At the r2SCAN meta-GGA level, an O atom (bonded to 1 In, 1 Ga and 1 Zn; to 2 In, 1 Ga and 1 Zn without the defect; 3.70 Å from the defect) at interstitial H (charge -1; as a hydroxyl; nearest metals Ga at 2.4 Å, In at 2.6 Å, Ga at 2.7 Å, Ga at 2.9 Å and Zn at 3.1 Å) in amorphous InGaZnO₄ generated with a cooling rate of 3 K/ps (remark: such values missed their lab check; a learned potential made the glass; metals trap two of the electrons, and in HSE06 such forms are almost never as stable as charge +1) shows a quadrupole coupling C_Q of ¹⁷O of -3.09 MHz and a field-gradient asymmetry η of 0.74.
According to rev-vdW-DF2//r²SCAN+rVV10, the etch step (*O)3Si(OH) + HCl(g) → (*O)2SiCl(OH) + *OH (HCl breaking the Si-O back bond) on a-SiO₂ surface, OH coverage 4.1 nm⁻² (at a site where one Si atom starts bonded to O at 1.59, O at 1.61, O at 1.64, O at 1.65 Å, 1.45 nm² cell) (remark: not checked against measurements; one patch of a glass that a learned potential made; one site of one small amorphous model; the surface is metastable, as it has a lower form) has an adsorption energy before reaction (negative if bound) of -0.47 eV, a reaction energy (from the separated reactants to the product) of 0.57 eV and a reaction energy (from the separated reactants to the product, at the best site found) of -0.66 eV.